According to GGA-PBE, orthorhombic GeSiO4 (Cmmm, orthorhombic) (+1.6% strain along [100], no Poisson relaxation) has a me* of 0.33 m_0.
According to r²SCAN, trigonal MgZnSSe (P3m1, trigonal) has a me* of 0.21 m_0.
According to GGA-PBE, rhombohedral Zr2CoAuSn2 (R3m, rhombohedral) has a me* of 1.20 m_0.
According to DFT-LDA, rhombohedral Al2PAs (R3m, rhombohedral) has a me* of 0.33 m_0.